formula  space group  case  method  remark  result
LiAg₂SbSe₄  #82  -  HSE06  -  theoretical band gap 1.17 eV
Sr₃Cd₂SnGe  #44  -  GGA-PBEsol  doubtful: it relaxed to a cell whose proportions differ from the given one's by over 8%  density of states within about 0.4 eV of the Fermi level 0.592 states/eV per atom
MgCo₂AsP  #8  -  PET-OMat-S (machine-learned potential)  -  formation energy -0.43 eV/atom
ReW₃Se₇Te  #156  -  rVV10  -  elastic constant C33 54.77 GPa; elastic constant C44 13.65 GPa; Poisson's ratio (Hill average) 0.241
AgInSe2  R-3m  -  mBEEF  -  density of states within about 0.2 eV of the Fermi level 0.187 states/eV per atom; mean Fermi velocity 3.221 10⁵ m/s
TiCu₂Al  #225  (111) plane strained biaxially by +2.4%  r²SCAN  -  density of states within about 0.2 eV of the Fermi level 0.417 states/eV per atom; mean Fermi velocity 5.128 10⁵ m/s; energy relative to the unstrained cell 14.76 meV/atom; mean in-plane stress, positive in tension 7.303 GPa
Hf₃Pd₂Ni₂P₄  #6  -  PBEsol+DMFT  -  largest lasting moment of a d shell in the paramagnet 0.015 μB; largest instantaneous moment of a d shell 0.995 μB; mass enhancement of the quasiparticles 1.074
Ca₂ZnO₃  #164  -  r²SCAN  -  electron effective mass 0.40 m_e
HfSn₂Te₆  -  2D sheet  GGA-PBEsol  -  theoretical band gap 0.00 eV
CrCo  #62  external pressure of 10 GPa  optB86b-vdW  -  density of states within about 0.2 eV of the Fermi level 1.138 states/eV per atom
Co₅Al  #189  (0001) plane strained biaxially by +2%  MS-PBEl  -  density of states within about 0.2 eV of the Fermi level 0.784 states/eV per atom; spin polarisation near the Fermi level -55.71 %; largest spin moment on one atom 1.677 μB
Co4CuSn5  P4/mmm  -  MS-PBEl  -  density of states within about 0.2 eV of the Fermi level 0.485 states/eV per atom; spin polarisation near the Fermi level -22.18 %; largest spin moment on one atom 0.975 μB